DFT results

[r²SCAN+rVV10] SmScO₃ with the ilmenite structure, relaxed to zero stress, R3̄ symmetry (remark: not checked against measurements; the ilmenite-type cell's phonons weren't tested): mean Sm–X distance (X = bonded atom) = 2.334 angstrom, effective number of nearest neighbors around Sm = 5.7, mean Sc–X distance (X = bonded atom) = 2.128 angstrom, effective number of nearest neighbors around Sc = 5.9